Computed values

Within r2SCAN meta-GGA, the Mg$_7$Tl$_5$(010) surface [Cmmm] is found to have a surface energy of 0.54 J/m².

Within HSE06 hybrid DFT, monoclinic ZnWO$_4$ is found to have a computed least direct gap of 4.43 eV and a computed band gap with spin-orbit coupling of 4.40 eV.

Within r2SCAN meta-GGA, the rutile ZnF$_2$(110) surface [P4$_2$/mnm] is found to have an ionization potential of 8.40 eV.

Within RPBE, the (110) surface of MgAgSb [F-43m] (slab: large) is found to have an adsorption energy of OOH by RPBE of 2.503 eV.

Within r2SCAN meta-GGA, the Ho$_2$MgGe$_2$(221) surface [P4/mbm] is found to have a surface energy of 1.36 J/m².

Within r2SCAN+rVV10, Li$_5$InSe$_4$ [P2$_1$/m] is found to have a density of 3.83 g/cm³, an energy above competing phases of 32 meV/atom and a cohesive energy of 3.38 eV/atom.

Within HSE06 with spin-orbit coupling, LaAlTeO$_6$ [P312] is found to have an excess of the least direct gap over the band gap by HSE06 with spin-orbit coupling of 0.27 eV and a narrowing of HSE06's band gap by spin-orbit coupling of 0.01 eV.

Within HSE06 hybrid DFT, Ca$_2$Mg(PO$_4$)$_2$ [P2$_1$/c] is found to have a computed least direct gap of 7.23 eV.